The (100) facet of Ta1 V1 (space group Cmmm) (8.0 Å slab) was studied in GGA-PBE, where its mean distance to the nearest neighbour equals 2.618 Å, its distance between the film's outermost nuclei equals 6.199 Å and its shortest distance between two atoms equals 2.553 Å.

Within GGA-PBE, the (111) facet of L12 ZrIr3 (space group Pm-3m) (4.6 Å slab) is found to have a mean distance to the nearest neighbour of 2.688 Å, a distance between the film's outermost nuclei of 2.425 Å and a shortest distance between two atoms of 2.676 Å.